formula & space group & case & theory & density [g/cm³] & cohesive energy [eV/atom] \\
\hline
triclinic F8 Ni1 Pb1 & No. 2 & NSP calculation & PBE & 4.57 & 3.28 \\